Simulation summary

Task: estimate the r2SCAN result for the substitutionally Mn-doped Σ5 (310)[001] symmetric tilt GB in fcc Cu (GB area per Mn atom 0.20 nm², pulled perpendicular to the GB at 0 K with Poisson contraction suppressed, GBs spaced 12 Å apart in a 40-site bicrystal of minimum transverse size 3.6 Å) (remark: not checked against measurements; too small to tell from the scatter between runs).
Answer: change in ideal tensile strength relative to the clean grain boundary 8.7 %